Computed values

When CrLiF6 (P-1) is calculated with r2SCAN+U+rVV10, the calculated Eg is 0.75 eV.
When SnSr23Si8O40 (P4) is calculated with DFT-r2SCAN, the calculated Eg is 4.23 eV.
When Ga3IO8 (P2) is calculated with G0W0 with spin-orbit coupling, the calculated Eg is 2.56 eV.
When TiAg2CaO4 (C2/c) is calculated with DFT-HSE06, the calculated Eg is 3.10 eV.
We ran DFT-HSE06 on Zr15ScLiO31 (P1) and found that its calculated Eg is 2.17 eV.
When Li2ZnGeS4 (Pmn21) is calculated with G0W0 with spin-orbit coupling, the calculated Eg is 4.08 eV. In the lab, Li2ZnGeS4 (β, monoclinic, Pc) shows a band gap of 3.49 eV.
When Ni4La3Ca (P3m1) is calculated with DFT-r2SCAN, the calculated Eg is 0.00 eV.
When Tc2Ca2LiCsO10 (P4/nmm) is calculated with DFT-HSE06, the calculated Eg is 2.22 eV.
We ran DFT-r2SCAN on Ga2Co3Ge2 (Cmmm) and found that its calculated Eg is 0.00 eV.
We ran DD-RSH-CAM with spin-orbit coupling on chalcopyrite zinc tin diphosphide and found that its calculated Eg is 1.72 eV. In experiments on it, the band gap is 1.45 eV (chalcopyrite).
We ran DFT-HSE06 on dry ice (carbon dioxide) and found that its calculated Eg is 8.73 eV.
When AlBe4Si2C4N (P3m1) is calculated with DFT-HSE06, the calculated Eg is 2.13 eV.
When Sn2AuRh (P-3m1) is calculated with DFT-r2SCAN, the calculated Eg is 0.00 eV.
When Ti11Bi2Pb35O72 (Pm) is calculated with DFT-HSE06, the calculated Eg is 1.04 eV.
When Ni4LaB (P6/mmm) is calculated with DFT-r2SCAN, the calculated Eg is 0.00 eV.
We ran DFT-HSE06 on MgIn2P4S12 (P2) and found that its calculated Eg is 2.79 eV.
When BaSr2Nb6F20 (Cc) is calculated with DD-r2SCANH with spin-orbit coupling, the calculated Eg is 3.56 eV.
When Sb4TeSe5 (Pmn2_1) is calculated with DFT-HSE06, the calculated Eg is 1.06 eV.
When Li2CaSn2Te4 (R-3m) is calculated with DFT-HSE06, the calculated Eg is 1.58 eV.
We ran DFT-r2SCAN on In10MgSe8S8 (R-3m) and found that its calculated Eg is 0.55 eV.
We ran r2SCAN+rVV10 on Rb2Ca3Si4Te4O24 (R-3) and found that its calculated Eg is 4.16 eV.
We ran HSE06+D3 on ZnCd2MgTe4 (I-4) and found that its calculated Eg is 2.28 eV.
When AlGa3Ba12Te2O24 (Cmmm) is calculated with DFT-HSE06, the calculated Eg is 3.67 eV.
When ZrMnN (P4/nmm) is calculated with DFT-r2SCAN, the calculated Eg is 0.00 eV.
We ran HSEsol on BeLa2GeO6 (Fm-3m) and found that its calculated Eg is 4.99 eV.
When Al8Cd8MgNa6P16 (P1) is calculated with an optimally tuned hybrid with spin-orbit coupling, the calculated Eg is 2.35 eV.
We ran DFT-r2SCAN on YZrRe3Os (P63mc) and found that its calculated Eg is 0.00 eV.
When Ca3Al2Hf2SiO12 (I41/acd) is calculated with DFT-HSE06, the calculated Eg is 6.32 eV.
We ran DFT-r2SCAN on Sn4SbTe2 (R-3m) (no spin) and found that its calculated Eg is 0.00 eV.
When CsTa2Se4 (Pmm2) is calculated with DFT-r2SCAN, the calculated Eg is 0.00 eV.
When Ac3AgS2 (P4/nmm) is calculated with r2SCAN+rVV10, the calculated Eg is 0.00 eV.
We ran DFT-r2SCAN on Sn8AuCs7I8O48 (C2) and found that its calculated Eg is 2.20 eV.